Calculated properties

TaVC2 (P4/mmm) by SevenNet-0 (machine-learned potential) -> VRH shear modulus G 106.0 GPa, VRH Young's modulus 287.0 GPa, elastic tensor component C11 454.9 GPa, elastic tensor component C12 308.2 GPa, elastic tensor component C13 166.3 GPa, elastic tensor component C33 783.6 GPa
ordered In0.25Ga0.75Sb (P-43m) by PET-MAD-S 1.6+D3(BJ) (machine-learned potential) -> VRH shear modulus G 25.86 GPa, VRH Young's modulus 65.76 GPa, maximum zone-centre phonon frequency ω_max of the modelled cell 214.7 cm^-1, ΔE_mix vs. F-43m InSb and F-43m GaSb 17.13 meV/atom, Poisson's ratio from the Hill-averaged bulk and shear moduli 0.271, empirically estimated Vickers hardness 3.906 GPa
delafossite silver indium oxide by DFT (PBE) -> VRH shear modulus G 31.09 GPa, VRH Young's modulus 85.13 GPa, elastic tensor component C11 156.0 GPa, elastic tensor component C12 63.95 GPa, elastic tensor component C13 73.69 GPa, elastic tensor component C33 277.4 GPa
ordered In0.75Ga0.25Sb0.5P0.5 (Cmm2) by PET-MAD-S 1.6 (machine-learned potential) -> VRH shear modulus G 26.52 GPa, VRH Young's modulus 68.36 GPa, maximum zone-centre phonon frequency ω_max of the modelled cell 290.6 cm^-1, ΔE_mix vs. P-43m In3GaP4 and P-43m In3GaSb4 59.12 meV/atom, Poisson's ratio from the Hill-averaged bulk and shear moduli 0.289, empirically estimated Vickers hardness 4.004 GPa
zinc blende Sn0.5Ge0.5 by GFN1-xTB (tight binding) -> VRH shear modulus G 22.64 GPa, VRH Young's modulus 60.86 GPa, elastic tensor component C11 86.52 GPa, elastic tensor component C12 54.39 GPa, elastic tensor component C44 28.49 GPa
Pb4SSeTe2 (R3m) by DFT-LDA -> VRH shear modulus G 30.76 GPa, VRH Young's modulus 77.66 GPa, elastic tensor component C11 94.30 GPa, elastic tensor component C12 27.55 GPa
ordered Cd0.8Hg0.2Te (Imm2) by Stillinger-Weber (force field) -> VRH shear modulus G 18.73 GPa, VRH Young's modulus 49.00 GPa
In6AlBN2P6 (Imm2) by PET-OMAD-S (machine-learned potential) -> VRH shear modulus G 39.00 GPa, VRH Young's modulus 101.4 GPa, maximum zone-centre phonon frequency ω_max of the modelled cell 622.7 cm^-1, ΔE_mix vs. Amm2 In3AlNP3 and Amm2 In3BNP3 0.713 meV/atom, Poisson's ratio from the Hill-averaged bulk and shear moduli 0.300, empirically estimated Vickers hardness 5.890 GPa